Q: What does SevenNet-l3i5 (machine-learned potential) give for Ca4Ga6O13 in I-43m?
A: The enthalpy of formation is -2.27 eV/atom.

Task: estimate the vdW-DF-cx result for Ba4GeS4Se4Si in Pm, no. 6 (remark: doubtful: it includes the strain energy of another functional's geometry).
Answer: enthalpy of formation -1.60 eV/atom

Q: What does PBEsol+D3(BJ) give for MgSeSrTe in R3m, no. 160 (remark: doubtful: it includes the strain energy of another functional's geometry)?
A: The enthalpy of formation is -1.43 eV/atom.

Task: estimate the HSE06 result for HgPb2S2Se in P-3m1, no. 164.
Answer: enthalpy of formation -0.38 eV/atom

Task: estimate the rev-vdW-DF2 result for cubic antiperovskite Sr3GeO in Pm-3m.
Answer: enthalpy of formation -1.55 eV/atom

Q: What does r2SCAN+SOC give for AsCa4Sb in P4/mmm, no. 123?
A: The enthalpy of formation is -1.02 eV/atom.

Task: estimate the BEEF-vdW result for CaNiAsN in P4/nmm.
Answer: enthalpy of formation -0.62 eV/atom

Task: estimate the HSE06 result for Cs5AuO2Te in P4/mmm.
Answer: enthalpy of formation -1.04 eV/atom

Task: estimate the r2SCAN result for Cl6KMgP in P312, no. 149.
Answer: enthalpy of formation -1.47 eV/atom

Task: estimate the vdW-DF-cx result for MoSeTe in R3m.
Answer: enthalpy of formation -0.46 eV/atom

Q: What does r2SCAN+rVV10 give for Pt4Se3S5 in P3m1 (remark: doubtful: it includes the strain energy of another functional's geometry)?
A: The enthalpy of formation is -0.48 eV/atom.

Q: What does PBEsol give for La3SrZn2 in P4/mmm, no. 123?
A: The enthalpy of formation is -0.13 eV/atom.

Task: estimate the LDA result for C6Ti3VZr2 in P4/mmm, no. 123 (remark: doubtful: it includes the strain energy of another functional's geometry).
Answer: enthalpy of formation -0.80 eV/atom

Q: What does LDA give for L12 Pd3Pt?
A: The enthalpy of formation is -0.02 eV/atom.

Task: estimate the SevenNet-l3i5 (machine-learned potential) result for AlCaPdSi2 in I-4m2, no. 119.
Answer: enthalpy of formation -0.62 eV/atom

Q: What does optB88-vdW give for Ba2O6PdZr in Fm-3m, no. 225?
A: The enthalpy of formation is -2.75 eV/atom.

Task: estimate the PBEsol result for GaRuSc in P-62m, no. 189.
Answer: enthalpy of formation -0.61 eV/atom

Q: What does PBEsol+D3 give for F5N2Sb in Immm, no. 71 (remark: doubtful: it relaxed to a cell whose proportions differ from the given one's by over 8%)?
A: The enthalpy of formation is -1.67 eV/atom.

Q: What does PBEsol give for HfLiZnZr in P4mm, no. 99?
A: The enthalpy of formation is 0.06 eV/atom.

Task: estimate the WC result for Ag2LaY in Amm2, no. 38 (remark: doubtful: it includes the strain energy of another functional's geometry).
Answer: enthalpy of formation -0.27 eV/atom

Q: What does r2SCAN+rVV10 give for In6GaAlP8 in R3m (remark: doubtful: it includes the strain energy of another functional's geometry)?
A: The enthalpy of formation is -0.40 eV/atom.

Task: estimate the PBEsol result for Y2ZrScSn4 in Cm.
Answer: enthalpy of formation -0.71 eV/atom

Task: estimate the HSE06 result for Ge2Na5 in R-3m, no. 166.
Answer: enthalpy of formation -0.04 eV/atom

Task: estimate the r2SCAN result for AlAs3In3P in Cm, no. 8.
Answer: enthalpy of formation -0.44 eV/atom

Q: What does HSE06 give for Cu2GaInO16W4 in C2, no. 5?
A: The enthalpy of formation is -1.82 eV/atom.

Q: What does HSE06 give for Co3VZn2 in P4/mmm, no. 123?
A: The enthalpy of formation is 0.21 eV/atom.

Q: What does optB86b-vdW give for Hf4NbWAl6 in C2/m (remark: doubtful: it includes the strain energy of another functional's geometry)?
A: The enthalpy of formation is -0.28 eV/atom.

Q: What does vdW-DF-cx give for GaInP2 in R-3m, no. 166 (remark: doubtful: it includes the strain energy of another functional's geometry)?
A: The enthalpy of formation is -0.13 eV/atom.

Task: estimate the LDA result for CdZn4S2Se3 in R3m.
Answer: enthalpy of formation -0.70 eV/atom

Task: estimate the LDA result for CuRuSnTi in I-4m2, no. 119.
Answer: enthalpy of formation -0.27 eV/atom

Task: estimate the HSE06 result for In2ZnSiTe4 in I-42m.
Answer: enthalpy of formation -0.28 eV/atom

Q: What does MACE-MPA-0 (machine-learned potential) give for Al4CuMg in C2/m, no. 12?
A: The enthalpy of formation is 0.01 eV/atom.